Simulation summary

Crystal & Case & Functional & Remark & Thermodynamically stable charge state for all Fermi levels in the gap of amorphous La$_2$O$_3$ [e] \\
\hline
La on Si's site near the interface of amorphous La2O3 on amorphous SiO2 & 6.1 Å into the amorphous SiO2 from interface 1, at a site bonded to 4 O & DFT-r2SCAN & one site in one model; shallow levels aren't counted & -1 \\